DFT results

HSE06 ΔSCF on r²SCAN+rVV10 geometries gives a C atom (bonded to 3 H and C; one of 3 alike) of intact adsorbed dicobalt hexacarbonyl tert-butylacetylene on pristine am-InGaZnO4 surface (coverage = 0.86/nm2) (remark: not checked against measurements; one small patch, and a learned potential made the glass) a core-level C 1s binding-energy shift (relative to C bonded to 3 H and C in gaseous CCTBA) of -0.03 eV.
r²SCAN predicts that strontium-doped zinc blende ZnO, 16.7 at.% on the cation sublattice (zero pressure, one Zn40Sr8O48 SQS) (remark: not checked against measurements) has an a-axis lattice constant of 4.692 Å.
PBEsol gives wurtzite GaN with Sr on 4.17% of the cation sites and Hf on 4.17% of the cation sites (stress-free, one quasi-random Ga44Sr2Hf2N48 cell) (remark: not checked against measurements) a static relative permittivity εr normal to c at constant strain of 10.66 and a static k value along c at fixed strain of 12.22.
one-shot HSE06 on r²SCAN+rVV10 orbitals and geometries gives a slab model of the monoclinic HfO2 (100) surface (P21/c, free-standing, 6 cation layers) (under -3% biaxial strain, clean surfaces) (remark: this method missed its lab check; the k-mesh can miss a band edge) an ionisation energy I from bulk Ev (mean of top and bottom faces) of 8.60 eV.
PBE0-D3(BJ)/SMD//B3LYP-D4 gives aqueous Si–N bond hydrolysis in the silicon nitride model cluster Si(OH)3-NHSiH3 with assistance from H2PO4⁻ (3 additional explicit H₂O, etchant at 1 mol L⁻¹, associative reaction path) (remark: this method missed its lab check) a G(reactant complex) − G(separated reactants) at 25 °C of 0.9 kJ mol⁻¹, an activation free energy from the separated reactants to the first transition state (Si–O bond formation) at 25 °C of 53.1 kJ mol⁻¹, a ΔG of the first intermediate (adduct) vs. separated reactants at 25 °C of 36.0 kJ mol⁻¹, a Gibbs free energy change from the separated reactants to the second intermediate, an adduct, at 25 °C of 19.2 kJ mol⁻¹, a Gibbs free energy of TS3 (Si-N bond cleavage) relative to the separated reactants at 25 °C of 33.5 kJ mol⁻¹ and a relative free energy of the product complex (PC) at 25 °C, with the sum of the isolated reactants set to zero of -33.1 kJ mol⁻¹.
HSE06 gives the Ge-vacancy pair (Ge_{Ga}–V_{Ga}) in beta-gallia (charge -1, spin 1/2, on the Ga site with 4 O at a mean 1.84 Å and the Ga site with 4 O at a mean 1.84 Å, about Cs symmetry, nucleus: O with 3 Ga at 2.01 to 2.07 Å, with the most spin) (remark: this charge is never the stable one) an isotropic ¹⁷O hyperfine constant A_iso of -50.3 MHz, an electron–nuclear dipolar coupling constant T for ¹⁷O (A∥ = A_iso + 2T) of -128 MHz, an eQV_zz/h at the ¹⁷O nucleus of -14.0 MHz, an EFG asymmetry parameter η of 0.02, a net spin within the atom's Voronoi cell of 0.859 electrons and a s-projected spin magnetization within the atom's PAW sphere of 0.013 electrons.
transition-state theory on HSE06-D3(BJ)//r²SCAN+rVV10 gives the reaction aniline → NHPh* + H* (by N-H scission, opening one of the surface's Si-N bonds) on (0001)-oriented β-Si3N4 surface exposing 6.0 Si-H sites/nm² and 6.0 NH sites/nm² (1.50 nm² periodic slab, gas held at 10 Pa) (remark: r2SCAN+rVV10 missed its lab check on sticking probabilities; with estimated vibrations) a log10 of the rate constant from the adsorbed state in s⁻¹ at 250 °C of -7.1.
LDA predicts that a parallel-stacked heterobilayer of SnS2 on ZrS2 switched from AbC AbC to AbC BcA by interlayer sliding (stacking sequence read from the bottom up, capital letters denote anions, lattice-matched by strain) (remark: not checked against measurements) has a lattice const. of 3.613 Å, an electrostatic potential step change (top − bottom, in vacuum) of -47.3 mV, a switchable 2D polarisation (half the magnitude of the change in vertical dipole per unit area) of 0.209 pC/m, a sliding barrier (out of AbC AbC stacking) of 30.89 meV per unit cell, a sliding barrier per area (out of AbC AbC stacking) of 2.732 meV/Å² and a sliding barrier (out of AbC BcA stacking) of 4.09 meV per unit cell.
r²SCAN ΔSCF on r²SCAN+rVV10 geometries predicts that a C atom (bonded to 2 O and C, and to Mo of the surface) of intact adsorbed CF3COOH on bare Mo(110) slab (coverage = 0.89/nm2) (remark: not checked against measurements) has a C 1s binding energy shift with respect to C bound to 2 O and another C in gaseous CF3COOH (adsorbate-free surface's work function added) of -5.11 eV, a C 1s XPS shift, initial-state part (ref. C bonded to 2 O and 1 C in CF3COOH gas, Φ of adsorbate-free surface added) of -1.22 eV and a final-state part of ΔBE(C 1s) vs. C bonded to 2 O and C in CF3COOH(g) (work function Φ of the adsorbate-free surface added) of -3.89 eV.
PBE0-D4//rev-vdW-DF2 predicts that solid Ga(C17H30N3)(Me)2 (C17H30N3 has SMILES C1CCC(N=C([N-]C2CCCCC2)N2CCCC2)CC1) (molecular crystal, space group Pbcn, 4 formula units per primitive cell, hypothetical packing copied from the Al analogue) (remark: the same calculation in rev-vdW-DF2 missed its lab check on differences between like compounds) has a static sublimation energy without vibrational contributions of 122.7 kJ mol⁻¹, a sublimation enthalpy at 298 K, estimated as the static lattice energy magnitude minus 2RT of 117.7 kJ mol⁻¹ and a DFT-D4 dispersion term in the electronic sublimation energy of 145.0 kJ mol⁻¹.
ωB97M-V//ωB97X-D3(BJ) predicts that the gas-phase ion-pair formation e⁻ + AlMe3(NCMe) → AlMe3⁻ + MeCN⁺ + e⁻ (NCMe: acetonitrile) (remark: not checked against measurements) has a thermodynamic threshold energy at 0 K of 12.76 eV.
LAK on r²SCAN geometries gives an O atom (bonded to 2 In and 1 Ga at 1.83 to 2.12 Å) in amorphous In-Ga oxide (In:Ga = 1:1) (defect-free, quenched sample 1) (remark: such values missed their lab check; a learned potential made the glass) a ¹⁷O QCC (C_Q) of 5.75 MHz.
ωB97M-V//ωB97X-D3(BJ) predicts that gaseous SnH(OH)3 (name: hydridotrihydroxotin) has a Sn(5p) character of the attached electron's orbital at the anion's equilibrium geometry of 33 %, a Sn(5s) character of the attached electron's orbital at the anion's equilibrium geometry of 22 %, an O(2p) character of the attached electron's orbital at the anion's equilibrium geometry of 20 %, a H(1s) character of the attached electron's orbital at the anion's equilibrium geometry of 18 %, a fraction of the relaxed anion's excess-electron orbital outside the occupied free-atom shells of 6 % and an RMS radius of the excess-electron orbital in the relaxed anion of 2.1 Å.
transition-state theory on ωB97M-V//r²SCAN+rVV10 gives trimethoxy(propyl)silane adsorbed on Si(100)-(2×1), with one H on each dimer atom (1.18 nm² cell) (remark: not checked against measurements) a log10(k_des/s⁻¹) for molecular desorption at 150 °C of 11.9.
r²SCAN+rVV10 gives a Cl atom (bonded to Zr; one of 4 alike) of gaseous zirconium tetrachloride (ZrCl4) (gas phase, single molecule) a r(Cl-Zr) of 2.32 Å.
ωB97M-V without VV10//ωB97X-D3(BJ) gives gaseous GeH3(NCO) (name: (isocyanato)germane) (remark: not checked against measurements) an isotropic static electronic polarizability of 7.74 Å^3.
scalar-relativistic Hartree-Fock gives an isolated system of one neutral arsenic atom and one neutral niobium atom (lowest potential curve found, separated-atom asymptote set to zero) (remark: not checked against measurements) a pair potential V(r) at r = 2.2 Å of -0.020 eV.
ωB97M-V/C-PCM//B3LYP-D4 predicts that the aqueous cleavage of the Si-N bond of SiCl(OH)2-NHSiH3 (a cluster model of nitride with leftover Cl) by H3PO4 (3 additional explicit H₂O, etchant at 1 mol L⁻¹, associative reaction path) (remark: this method missed its lab check) has a relative free energy of the product complex (PC) at 25 °C, with the sum of the isolated reactants set to zero of -29.9 kJ mol⁻¹.
PBE0-D3(BJ)/SMD//B3LYP-D4 predicts that HF-induced Si–C bond scission in Si(OH)3–CH3 (low-k OSG cluster model) in water (3 additional explicit H₂O, etchant at 1 mol L⁻¹, associative reaction path) (remark: this method missed its lab check; the change with temperature is unreliable) has a log10 k (Eyring, per bond, k in s⁻¹, 80 °C, 1 M etchant) of -12.2.
scalar-relativistic r²SCAN predicts that an isolated pair of neutral Ba and Ta atoms (lowest electronic state found, the interaction energy over the bare nuclei's repulsion) (remark: not checked against measurements; lacks spin-orbit coupling, which matters here) has a screening function χ at an internuclear separation of 1.2 Å of 0.00271, a screening function χ at an internuclear separation of 1.3 Å of 0.00195, a screening function χ at an internuclear separation of 1.4 Å of 0.00138, a screening function χ at an internuclear separation of 1.5 Å of 0.000976, a screening function χ at an internuclear separation of 1.6 Å of 0.000678 and a screening function χ at an internuclear separation of 1.8 Å of 0.000300.
LAK + Boltzmann transport with a constant mean free path predicts that cubic RhLaSi (P213, #198) (DFT-r2SCAN optimised crystal structure) (remark: not checked against measurements) has a transverse ordinary magnetoresistance Δρ/ρ0 (three-axis mean, B × mean free path = 100 T·nm) of 0.64 %, a transverse ordinary magnetoresistance Δρ/ρ0 (three-axis mean, B × mean free path = 1000 T·nm) of 40 %, an ordinary (orbital) longitudinal magnetoresistance averaged over three axes at a field–mean-free-path product of 100 T nm of 0.28 % and an ordinary (orbital) longitudinal magnetoresistance averaged over three axes at a field–mean-free-path product of 1000 T nm of 12 %.
HSE06-D3(BJ)//r²SCAN+rVV10 with a ωB97M-V cluster correction predicts that the reaction SiH2Cl2(g) → SiH2Cl* + Cl* (dissociative adsorption) at the two atoms of one dimer (bare Si and bare Si) on H-passivated Si(001)-2×1, except at the reaction site, with a single subsurface C atom just below that site (2.36 nm² surface cell) (remark: r2SCAN+rVV10 missed its lab check on barriers) has an Ea (relative to the adsorbed state) of 0.09 eV, a transition-state energy relative to the separated reactants of -0.51 eV, a reverse activation energy of 2.08 eV and an Ea,overall (largest energy increase from any state to a later one) of 0.09 eV.
B2GP-PLYP-D3(BJ)//ωB97X-D3(BJ) predicts that the gas-phase dissociative electron attachment e⁻ + AgCl(CO) → Ag(CO)⁻ (as loosely held pieces) + Cl (remark: not checked against measurements) has a thermodynamic threshold energy at 0 K of 3.05 eV.
r²SCAN+rVV10 gives a single Cu adatom on the Al(100) surface a shortest distance to an Al atom at the transition state of the lowest-barrier hop of 2.32 Å, an elevation above the unadsorbed surface's outermost atom at the activated state of the easiest hop of 1.60 Å and an absolute value of the Hirshfeld-projected spin moment on the adatom, easiest-hop TS of 0.00 Bohr magnetons.
ωB97M(2)//PBE0-D3(BJ) predicts that the gas-phase reaction SiCl4(PMe3) → SiCl4 + PMe3 (remark: not checked against measurements) has a bond strength as the dissociation enthalpy at T = 298 K of 10.7 kJ mol⁻¹.
HSE06 on r²SCAN geometries gives an In atom (neighbours O at 2.07, 2.14, 2.20, 2.21 and 2.27 Å; H at 1.83 Å; nearest metal In at 3.04 Å; 1.83 Å from the defect) at an O vacancy holding two H (charge 0; as two H on metals; the missing O was bonded to 3 In; nearest metals In at 1.9 Å, In at 2.1 Å, In at 2.1 Å, In at 3.7 Å and In at 3.7 Å) in amorphous In-Ga mixed oxide with a molar In-to-Ga ratio of 3:1 (remark: such values missed their lab check, which had only other elements; a learned potential made the glass) a ¹¹⁵In C_Q of -219 MHz and an EFG asymmetry parameter η of 0.57.
B2GP-PLYP-D3(BJ)//ωB97X-D3(BJ) predicts that electron-impact dissociative attachment of CrOCl2 gas forming CrCl2 and O⁻ (remark: not checked against measurements; spin-contaminated) has a thermodynamic threshold energy at 0 K of 3.42 eV.
PBEsol on HSE06 geometries predicts that a Si dangling bond (backed by three O) (charge +1; 4.3 Å into the amorphous SiO2 from the interface; nearest its centre are Si at 0.0 Å, O at 1.6 Å and O at 1.6 Å) in a stack of SiO2/Si(001) stack (structure 4) (remark: atoms' shifts narrowly missed their lab check; one small model of the interface) has a defect-induced Si 2p BE shift in the initial-state approximation (one atom, 0.0 Å from the defect center) of 2.49 eV, an initial-state contribution to the defect-induced O 1s binding-energy shift ΔEB, averaged over 2 atoms 1.6 Å from the defect center (algebraically lower of 2 distinct shifts at that distance) of 1.53 eV, a defect-induced O 1s XPS binding energy shift in the initial-state approximation for the one atom of the higher-valued of 2 types located 1.6 Å from the center of the defect of 1.58 eV, a defect-induced O 1s BE shift in the initial-state approximation (one atom, 1.8 Å from the defect center) of 3.18 eV, a defect-induced Si 2p BE shift in the initial-state approximation (one atom, 2.5 Å from the defect center) of 1.77 eV and a defect-induced Si 2p XPS binding energy shift in the initial-state approximation, averaged over 2 atoms located 3.1 Å from the center of the defect of 0.82 eV.
ωB97X-D3(BJ) gives gaseous Mo(CO)2(PMe3)⁺ (doublet, cation of: dicarbonyl(trimethylphosphine)molybdenum) an E_ZPE of 3.597 eV.
B3LYP-D4/C-PCM with no outer waters predicts that the aqueous species Ni(H2O)6²⁺ (triplet state, octahedral geometry) has a shortest Ni–OH2 bond length of 2.083 Å and a d_max(Ni–OH2) of 2.088 Å.
r²SCAN predicts that Zr-site Cu in monoclinic zirconium oxide (P21/c, #14) has a Bader charge of the Cu atom in charge state +3 of 1.33 e, a Bader charge of the Cu atom in charge state +2 of 1.37 e, a Bader charge of the Cu atom in charge state +1 of 1.33 e, a Bader charge of the Cu atom in charge state -2 of 1.21 e and a Bader charge of the Cu atom in charge state -3 of 0.79 e.
scalar-relativistic r²SCAN predicts that an isolated pair of neutral Te and Re atoms (lowest electronic state found) has an energy of the highest occupied orbital at an internuclear distance of 1.5 Å of -4.72 eV, an energy of the highest occupied orbital at an internuclear distance of 1.6 Å of -4.34 eV, an energy of the highest occupied orbital at an internuclear distance of 1.8 Å of -3.95 eV, an energy of the highest occupied orbital at an internuclear distance of 2 Å of -4.58 eV, an energy of the highest occupied orbital at an internuclear distance of 2.2 Å of -4.78 eV and an energy of the highest occupied orbital at an internuclear distance of 2.4 Å of -4.96 eV.